## wolframite-type MgWO4 (P2/c), Cu substituting for Mg, 25% Cu
GGA-PBEsol results
net spin moment of the cell: 1 μB
largest spin moment on one atom: 0.630 μB

## CaCu2Si (R-3m), (11-20) surface, 4.1 Å film
r²SCAN results
mean distance to the nearest neighbour: 2.475 Å
distance between the film's outermost nuclei: 2.072 Å
shortest distance between two atoms: 2.342 Å

## Hf2Zn3, thin (001)-oriented layer, approximately 8 Å thick, with Hg on the outermost Zn sites
HSE06 results
density of states within about 0.2 eV of the Fermi level: 0.659 states/eV per atom

## Ca2Pd2In (C2/c)
r²SCAN results
elastic Debye temperature: 246.9 K